DFT results

## InGaZnO₄ (amorphous, low density, 5.24 g/cm³), In atom (neighbours O at 2.09, 2.10, 2.10, 2.14 and 2.23 Å; nearest metal Zn at 2.93 Å; 3.35 Å from the defect) at interstitial H (charge 0; as H on metal; nearest metals Zn at 1.8 Å, Ga at 3.1 Å, Zn at 3.2 Å, In at 3.2 Å and In at 3.3 Å)
r2SCAN results
remark: a learned potential made the glass; this method's Ga and In couplings were 30 to 70% too small in two measured radicals; the isotropic part lacks core polarization; this form is never the stable one in HSE06
isotropic ¹¹⁵In hyperfine coupling: -16.1 MHz
principal ¹¹⁵In hyperfine value (smallest in size): -15.9 MHz
principal ¹¹⁵In hyperfine value (middle in size): -16.0 MHz
principal ¹¹⁵In hyperfine value (largest in size): -16.5 MHz

## amorphous oxide with a metal composition of In:Ga:Zn = 1:1:2, In atom (neighbours O at 2.08, 2.14, 2.23, 2.26, 2.27 and 2.36 Å; nearest metal Zn at 2.99 Å; 5.22 Å from the defect) at an O vacancy holding one H (charge 0; as H on metal; the missing O was bonded to 1 Ga and 2 Zn; nearest metals Ga at 1.8 Å, Zn at 2.1 Å, Zn at 2.7 Å, Zn at 2.8 Å and Zn at 3.7 Å)
LAK on r²SCAN geometries results
remark: not checked against measurements; a learned potential made the glass; it may ionize in a larger cell; the isotropic part lacks core polarization; this form is never the stable one in HSE06
isotropic ¹¹⁵In hyperfine coupling: 93.0 MHz
principal ¹¹⁵In hyperfine value (smallest in size): 91.0 MHz
principal ¹¹⁵In hyperfine value (middle in size): 91.0 MHz
principal ¹¹⁵In hyperfine value (largest in size): 96.0 MHz

## amorphous oxide with a metal composition of In:Ga:Zn = 5:1:3, In atom (neighbours O at 2.12, 2.12, 2.13, 2.18, 2.39 and 2.50 Å; nearest metal Zn at 3.01 Å; 5.82 Å from the defect) at an O vacancy holding one H (charge 0; as H on metal; the missing O was bonded to 2 In, 1 Ga and 1 Zn; nearest metals Ga at 2.0 Å, In at 2.1 Å, In at 2.2 Å, Zn at 2.4 Å and In at 3.4 Å)
HSE06 on r²SCAN geometries results
remark: not checked against measurements; a learned potential made the glass; this method's Ga and In couplings were 30 to 70% too small in two measured radicals; the isotropic part lacks core polarization; this form is never the stable one in HSE06
isotropic ¹¹⁵In hyperfine coupling: 27.6 MHz
principal ¹¹⁵In hyperfine value (smallest in size): 26.3 MHz
principal ¹¹⁵In hyperfine value (middle in size): 26.4 MHz
principal ¹¹⁵In hyperfine value (largest in size): 30.1 MHz

## amorphous In-Zn-O with In:Zn = 2:1, In atom (neighbours O at 2.07, 2.13, 2.15, 2.23 and 2.24 Å; nearest metal Zn at 3.03 Å; 2.29 Å from the defect) at an O vacancy (charge +1; the missing O was bonded to 3 In; nearest metals In at 1.8 Å, In at 2.3 Å, In at 3.4 Å, In at 3.6 Å and In at 3.7 Å)
HSE06 on r²SCAN geometries results
remark: not checked against measurements; a learned potential made the glass; it may ionize in a larger cell; this method's Ga and In couplings were 30 to 70% too small in two measured radicals; the isotropic part lacks core polarization; this form is never the stable one in HSE06
isotropic ¹¹⁵In hyperfine coupling: 712 MHz
principal ¹¹⁵In hyperfine value (smallest in size): 675 MHz
principal ¹¹⁵In hyperfine value (middle in size): 678 MHz
principal ¹¹⁵In hyperfine value (largest in size): 783 MHz

## amorphous oxide with a metal composition of In:Ga:Zn = 5:1:6, In atom (neighbours O at 2.13, 2.14, 2.23, 2.23, 2.25 and 2.43 Å; nearest metal Zn at 3.29 Å; 3.11 Å from the defect) at interstitial H (charge 0; as H on metal; nearest metals Ga at 1.8 Å, Zn at 2.6 Å, Zn at 2.7 Å, Ga at 2.7 Å and In at 3.1 Å)
HSE06 on r²SCAN geometries results
remark: a learned potential made the glass; this method's Ga and In couplings were 30 to 70% too small in two measured radicals; the isotropic part lacks core polarization; this form is never the stable one in HSE06
isotropic ¹¹⁵In hyperfine coupling: -45.5 MHz
principal ¹¹⁵In hyperfine value (smallest in size): -44.2 MHz
principal ¹¹⁵In hyperfine value (middle in size): -44.4 MHz
principal ¹¹⁵In hyperfine value (largest in size): -47.8 MHz

## amorphous In-Ga-Zn oxide (In:Ga:Zn = 3:2:1), In atom (neighbours O at 2.06, 2.07, 2.10, 2.10 and 2.48 Å; nearest metal Ga at 3.02 Å; 2.33 Å from the defect) at an O vacancy (charge +1; the missing O was bonded to 3 In and 1 Ga; nearest metals Ga at 1.5 Å, In at 1.9 Å, In at 2.3 Å, In at 2.9 Å and Ga at 3.7 Å)
LAK on r²SCAN geometries results
remark: not checked against measurements; a learned potential made the glass; the isotropic part lacks core polarization; this form is never the stable one in HSE06
isotropic ¹¹⁵In hyperfine coupling: -53.5 MHz
principal ¹¹⁵In hyperfine value (smallest in size): -46.6 MHz
principal ¹¹⁵In hyperfine value (middle in size): -56.6 MHz
principal ¹¹⁵In hyperfine value (largest in size): -57.4 MHz

## amorphous oxide with a metal composition of In:Ga:Zn = 1:2:1, In atom (neighbours O at 2.10, 2.14, 2.16 and 2.17 Å; nearest metal Ga at 2.98 Å; 1.85 Å from the defect) at an O vacancy (charge +1; the missing O was bonded to 1 In and 2 Ga; nearest metals Ga at 1.7 Å, In at 1.8 Å, Ga at 2.8 Å, Zn at 3.3 Å and Ga at 3.4 Å)
LAK on r²SCAN geometries results
remark: not checked against measurements; a learned potential made the glass; the isotropic part lacks core polarization; this form is never the stable one in HSE06
isotropic ¹¹⁵In hyperfine coupling: 2148 MHz
principal ¹¹⁵In hyperfine value (smallest in size): 2080 MHz
principal ¹¹⁵In hyperfine value (middle in size): 2083 MHz
principal ¹¹⁵In hyperfine value (largest in size): 2280 MHz

## amorphous oxide with a metal composition of In:Ga:Zn = 1:3:6, In atom (neighbours O at 2.07, 2.10, 2.15, 2.19 and 2.31 Å; nearest metal Ga at 3.18 Å; 5.01 Å from the defect) at an O vacancy (charge +1; the missing O was bonded to 1 Ga and 3 Zn; nearest metals Ga at 1.8 Å, Zn at 1.9 Å, Zn at 2.3 Å, Zn at 2.7 Å and Zn at 3.0 Å)
HSE06 on r²SCAN geometries results
remark: not checked against measurements; a learned potential made the glass; this method's Ga and In couplings were 30 to 70% too small in two measured radicals; the isotropic part lacks core polarization; this form is never the stable one in HSE06
isotropic ¹¹⁵In hyperfine coupling: 56.9 MHz
principal ¹¹⁵In hyperfine value (smallest in size): 54.9 MHz
principal ¹¹⁵In hyperfine value (middle in size): 55.0 MHz
principal ¹¹⁵In hyperfine value (largest in size): 60.8 MHz

## amorphous In-Ga-O with In:Ga = 1:5, In atom (neighbours O at 2.12, 2.14, 2.17, 2.24 and 2.45 Å; nearest metal Ga at 3.09 Å; 2.21 Å from the defect) with the most spin in its sphere at an O vacancy (charge +1; the missing O was bonded to 2 In and 2 Ga; nearest metals Ga at 2.1 Å, In at 2.2 Å, In at 2.2 Å, Ga at 2.6 Å and Ga at 3.1 Å)
r2SCAN results
remark: not checked against measurements; a learned potential made the glass; this method's Ga and In couplings were 30 to 70% too small in two measured radicals; the isotropic part lacks core polarization; this form is never the stable one in HSE06
isotropic ¹¹⁵In hyperfine coupling: 2028 MHz
principal ¹¹⁵In hyperfine value (smallest in size): 1988 MHz
principal ¹¹⁵In hyperfine value (middle in size): 1989 MHz
principal ¹¹⁵In hyperfine value (largest in size): 2106 MHz

## amorphous In-Ga-O with In:Ga = 3:1, In atom (neighbours O at 2.06, 2.09, 2.09 and 2.10 Å; nearest metal Ga at 3.18 Å; 2.3 Å from the defect) at an O vacancy (charge +1; the missing O was bonded to 4 In; nearest metals In at 2.0 Å, In at 2.3 Å, In at 2.6 Å, In at 3.4 Å and In at 3.9 Å)
LAK on r²SCAN geometries results
remark: not checked against measurements; a learned potential made the glass; it may ionize in a larger cell; the isotropic part lacks core polarization; this form is never the stable one in HSE06
isotropic ¹¹⁵In hyperfine coupling: 496 MHz
principal ¹¹⁵In hyperfine value (smallest in size): 475 MHz
principal ¹¹⁵In hyperfine value (middle in size): 477 MHz
principal ¹¹⁵In hyperfine value (largest in size): 538 MHz

## amorphous oxide with a metal composition of In:Ga:Zn = 2:1:3, In atom (neighbours O at 2.11, 2.18, 2.23, 2.23, 2.27 and 2.27 Å; nearest metal In at 3.15 Å; 4.1 Å from the defect) at an O vacancy (charge +1; the missing O was bonded to 2 In, 1 Ga and 1 Zn; nearest metals Ga at 1.8 Å, In at 2.3 Å, In at 2.4 Å, Zn at 2.5 Å and Ga at 3.2 Å)
r2SCAN results
remark: not checked against measurements; a learned potential made the glass; it may ionize in a larger cell; this method's Ga and In couplings were 30 to 70% too small in two measured radicals; the isotropic part lacks core polarization; this form is never the stable one in HSE06
isotropic ¹¹⁵In hyperfine coupling: 182 MHz
principal ¹¹⁵In hyperfine value (smallest in size): 181 MHz
principal ¹¹⁵In hyperfine value (middle in size): 182 MHz
principal ¹¹⁵In hyperfine value (largest in size): 183 MHz

## amorphous In-Zn-O with In:Zn = 1:1, In atom (neighbours O at 2.09, 2.09, 2.11, 2.23, 2.29 and 2.59 Å; nearest metal Zn at 2.89 Å; 4.53 Å from the defect) at interstitial H (charge 0; as H on metal; nearest metals Zn at 1.8 Å, Zn at 1.8 Å, Zn at 2.9 Å, Zn at 3.1 Å and In at 3.6 Å)
r2SCAN results
remark: a learned potential made the glass; this method's Ga and In couplings were 30 to 70% too small in two measured radicals; the isotropic part lacks core polarization; this form is never the stable one in HSE06
isotropic ¹¹⁵In hyperfine coupling: -26.1 MHz
principal ¹¹⁵In hyperfine value (smallest in size): -24.5 MHz
principal ¹¹⁵In hyperfine value (middle in size): -26.7 MHz
principal ¹¹⁵In hyperfine value (largest in size): -27.2 MHz

## amorphous In-Ga-Zn oxide (In:Ga:Zn = 3:1:1), In atom (neighbours O at 2.03, 2.03, 2.07 and 2.29 Å; nearest metal Ga at 3.23 Å; 2.6 Å from the defect) at an O vacancy (charge +1; the missing O was bonded to 2 In and 1 Ga; nearest metals Ga at 1.9 Å, In at 2.2 Å, In at 2.6 Å, In at 3.5 Å and In at 3.7 Å)
r2SCAN results
remark: not checked against measurements; a learned potential made the glass; it may ionize in a larger cell; this method's Ga and In couplings were 30 to 70% too small in two measured radicals; the isotropic part lacks core polarization; this form is never the stable one in HSE06
isotropic ¹¹⁵In hyperfine coupling: 235 MHz
principal ¹¹⁵In hyperfine value (smallest in size): 233 MHz
principal ¹¹⁵In hyperfine value (middle in size): 234 MHz
principal ¹¹⁵In hyperfine value (largest in size): 238 MHz

## amorphous oxide with a metal composition of In:Ga:Zn = 1:4:1, In atom (neighbours O at 2.03, 2.08, 2.11, 2.13 and 2.16 Å; nearest metal Ga at 2.85 Å; 4.74 Å from the defect) at an O vacancy holding one H (charge 0; as H on metal; the missing O was bonded to 1 In, 1 Ga and 1 Zn; nearest metals Ga at 1.7 Å, In at 1.8 Å, Zn at 2.1 Å, Ga at 3.5 Å and Zn at 3.6 Å)
HSE06 on r²SCAN geometries results
remark: not checked against measurements; a learned potential made the glass; it may ionize in a larger cell; this method's Ga and In couplings were 30 to 70% too small in two measured radicals; the isotropic part lacks core polarization; this form is never the stable one in HSE06
isotropic ¹¹⁵In hyperfine coupling: 79.0 MHz
principal ¹¹⁵In hyperfine value (smallest in size): 76.2 MHz
principal ¹¹⁵In hyperfine value (middle in size): 76.7 MHz
principal ¹¹⁵In hyperfine value (largest in size): 84.0 MHz

## amorphous oxide with a metal composition of In:Ga:Zn = 3:1:2, In atom (neighbours O at 2.06, 2.16, 2.19, 2.27, 2.36 and 2.60 Å; nearest metal In at 3.40 Å; 4.03 Å from the defect) at an O vacancy (charge +1; the missing O was bonded to 1 In, 1 Ga and 2 Zn; nearest metals In at 1.8 Å, Zn at 2.2 Å, Zn at 2.6 Å, Ga at 3.0 Å and Ga at 3.6 Å)
LAK on r²SCAN geometries results
remark: not checked against measurements; a learned potential made the glass; the isotropic part lacks core polarization; this form is never the stable one in HSE06
isotropic ¹¹⁵In hyperfine coupling: 36.4 MHz
principal ¹¹⁵In hyperfine value (smallest in size): 35.8 MHz
principal ¹¹⁵In hyperfine value (middle in size): 36.2 MHz
principal ¹¹⁵In hyperfine value (largest in size): 37.2 MHz

## amorphous In-Zn-O with In:Zn = 1:2, In atom (neighbours O at 2.08, 2.09, 2.11, 2.17 and 2.20 Å; nearest metal Zn at 3.05 Å; 4.82 Å from the defect) at an O vacancy (charge +1; the missing O was bonded to 2 In and 2 Zn; nearest metals In at 2.0 Å, Zn at 2.3 Å, Zn at 2.5 Å, In at 2.7 Å and Zn at 3.2 Å)
LAK on r²SCAN geometries results
remark: not checked against measurements; a learned potential made the glass; it may ionize in a larger cell; the isotropic part lacks core polarization; this form is never the stable one in HSE06
isotropic ¹¹⁵In hyperfine coupling: 38.2 MHz
principal ¹¹⁵In hyperfine value (smallest in size): 36.9 MHz
principal ¹¹⁵In hyperfine value (middle in size): 37.1 MHz
principal ¹¹⁵In hyperfine value (largest in size): 40.6 MHz

## amorphous oxide with a metal composition of In:Ga:Zn = 4:2:3, In atom (neighbours O at 2.07, 2.09, 2.11 and 2.18 Å; nearest metal Zn at 3.25 Å; 2.33 Å from the defect) at an O vacancy (charge +1; the missing O was bonded to 1 In, 1 Ga and 1 Zn; nearest metals Ga at 1.7 Å, In at 2.3 Å, Zn at 2.4 Å, In at 2.9 Å and Zn at 3.2 Å)
HSE06 on r²SCAN geometries results
remark: not checked against measurements; a learned potential made the glass; it may ionize in a larger cell; this method's Ga and In couplings were 30 to 70% too small in two measured radicals; the isotropic part lacks core polarization; this form is never the stable one in HSE06
isotropic ¹¹⁵In hyperfine coupling: 302 MHz
principal ¹¹⁵In hyperfine value (smallest in size): 287 MHz
principal ¹¹⁵In hyperfine value (middle in size): 288 MHz
principal ¹¹⁵In hyperfine value (largest in size): 332 MHz

## amorphous In-Ga-Zn oxide (In:Ga:Zn = 2:1:2), In atom (neighbours O at 2.08, 2.09, 2.11, 2.28 and 2.31 Å; nearest metal Ga at 3.06 Å; 3.32 Å from the defect) at interstitial H (charge 0; as H on metal; nearest metals Zn at 1.7 Å, Zn at 2.8 Å, Ga at 2.9 Å, In at 3.2 Å and In at 3.3 Å)
r2SCAN results
remark: a learned potential made the glass; the structure isn't a minimum in HSE06; this method's Ga and In couplings were 30 to 70% too small in two measured radicals; the isotropic part lacks core polarization; this form is never the stable one in HSE06
isotropic ¹¹⁵In hyperfine coupling: -16.8 MHz
principal ¹¹⁵In hyperfine value (smallest in size): -16.6 MHz
principal ¹¹⁵In hyperfine value (middle in size): -16.8 MHz
principal ¹¹⁵In hyperfine value (largest in size): -17.2 MHz

## amorphous oxide with a metal composition of In:Ga:Zn = 2:1:1, In atom (neighbours O at 2.04, 2.14, 2.15, 2.33 and 2.38 Å; nearest metal Ga at 3.22 Å; 4.68 Å from the defect) at interstitial H (charge 0; as H on metal; nearest metals In at 1.9 Å, Ga at 2.5 Å, In at 3.0 Å, Zn at 3.2 Å and In at 3.3 Å)
LAK on r²SCAN geometries results
remark: a learned potential made the glass; the structure isn't a minimum in HSE06; the isotropic part lacks core polarization; this form is never the stable one in HSE06
isotropic ¹¹⁵In hyperfine coupling: -61.4 MHz
principal ¹¹⁵In hyperfine value (smallest in size): -59.9 MHz
principal ¹¹⁵In hyperfine value (middle in size): -62.0 MHz
principal ¹¹⁵In hyperfine value (largest in size): -62.3 MHz

## amorphous oxide with a metal composition of In:Ga:Zn = 4:1:1, In atom (neighbours O at 2.10, 2.12, 2.12, 2.26 and 2.32 Å; nearest metal In at 3.17 Å; 2.23 Å from the defect) with the most spin in its sphere at an O vacancy (charge +1; the missing O was bonded to 4 In; nearest metals In at 2.2 Å, In at 2.2 Å, In at 2.3 Å, In at 2.7 Å and In at 3.8 Å)
r2SCAN results
remark: not checked against measurements; a learned potential made the glass; it may ionize in a larger cell; this method's Ga and In couplings were 30 to 70% too small in two measured radicals; the isotropic part lacks core polarization; this form is never the stable one in HSE06
isotropic ¹¹⁵In hyperfine coupling: 1579 MHz
principal ¹¹⁵In hyperfine value (smallest in size): 1542 MHz
principal ¹¹⁵In hyperfine value (middle in size): 1546 MHz
principal ¹¹⁵In hyperfine value (largest in size): 1648 MHz

## am-In₂O₃, In atom (neighbours O at 2.12, 2.14, 2.18, 2.21, 2.22 and 2.29 Å; nearest metal In at 3.00 Å; 4.63 Å from the defect) at an O vacancy holding one H (charge 0; as H on metal; the missing O was bonded to 3 In; nearest metals In at 1.6 Å, In at 2.1 Å, In at 2.4 Å, In at 3.1 Å and In at 3.8 Å)
r2SCAN results
remark: not checked against measurements; a learned potential made the glass; this method's Ga and In couplings were 30 to 70% too small in two measured radicals; the isotropic part lacks core polarization; this form is never the stable one in HSE06
isotropic ¹¹⁵In hyperfine coupling: 93.0 MHz
principal ¹¹⁵In hyperfine value (smallest in size): 89.0 MHz
principal ¹¹⁵In hyperfine value (middle in size): 89.0 MHz
principal ¹¹⁵In hyperfine value (largest in size): 102 MHz

## amorphous oxide with a metal composition of In:Ga:Zn = 1:3:2, In atom (neighbours O at 2.05, 2.07, 2.10, 2.13 and 2.32 Å; nearest metal In at 3.20 Å; 4.96 Å from the defect) at an O vacancy holding one H (charge 0; as H on metal; the missing O was bonded to 2 Ga and 1 Zn; nearest metals Ga at 1.7 Å, Ga at 1.8 Å, Zn at 2.0 Å, Ga at 3.5 Å and Zn at 3.6 Å)
HSE06 on r²SCAN geometries results
remark: not checked against measurements; a learned potential made the glass; this method's Ga and In couplings were 30 to 70% too small in two measured radicals; the isotropic part lacks core polarization; this form is never the stable one in HSE06
isotropic ¹¹⁵In hyperfine coupling: 70.4 MHz
principal ¹¹⁵In hyperfine value (smallest in size): 66.6 MHz
principal ¹¹⁵In hyperfine value (middle in size): 66.8 MHz
principal ¹¹⁵In hyperfine value (largest in size): 77.9 MHz